DFT results

| Formula | Space group | Method | Remark | Result |
|---|---|---|---|---|
| tetragonal Pt4CoSc5 | P4/mmm, No. 123 | DFT (r2SCAN) | - | plasma frequency 5.32 eV; rms Fermi velocity 6.00 ×10⁵ m/s; resistivity times mean free path 11.9 ×10⁻¹⁶ Ω m²; lowest plasma frequency 1.99 eV; highest plasma frequency 6.36 eV; resistivity times mean free path along best axis 8.65 ×10⁻¹⁶ Ω m² |
| rhombohedral UInTl2I6 | R3, No. 146 | hybrid DFT (HSE06) | - | theoretical band gap 2.6 eV |
| orthorhombic ScCdBaF7 | Cmcm, No. 63 | DFT (r2SCAN) | - | energy of formation -3.7 eV per atom |
| monoclinic Al2SrAs2 | P2/m, No. 10 | DFT (r2SCAN) | - | theoretical least direct gap 1.03 eV |
| trigonal Bi3Te2S | P-3m1, No. 164 | r2SCAN+rVV10 | - | bulk modulus 34 GPa |
| triclinic NbCuO3 | P-1, No. 2 | DFT (r2SCAN) | - | nearest neighbours (Cu–O) 1.88 Å; nearest neighbours (Nb–O) 1.91 Å |
| rhombohedral Bi3CeTl4S8 | R-3m, No. 166 | r2SCAN+rVV10 | - | energy of formation -0.8 eV per atom |
| tetragonal ZnPt4Ti5 | P4/mmm, No. 123 | DFT (r2SCAN) | - | energy of formation -0.8 eV per atom |
| orthorhombic Ga2AuCa3 | Cmmm, No. 65 | DFT (r2SCAN) | elastically unstable | density 5.26 g/cm³ |
| monoclinic RuLa6Se5 | C2/m, No. 12 | r2SCAN+rVV10 | - | site moments (Ru) -0.10 μB |
| rhombohedral silver chromium disulfide | R3m, No. 160 | GW (G₀W₀@r2SCAN) | - | theoretical least direct gap 2.29 eV; theoretical band gap with spin-orbit coupling 2.18 eV; quasiparticle weight at valence top 0.72; quasiparticle weight at conduction bottom 0.71 |
| rhombohedral ZnIr4Zr2Sc | R-3m, No. 166 | DFT (r2SCAN) | - | resistivity times mean free path along worst axis 16.4 ×10⁻¹⁶ Ω m²; spin polarisation of current 83 % |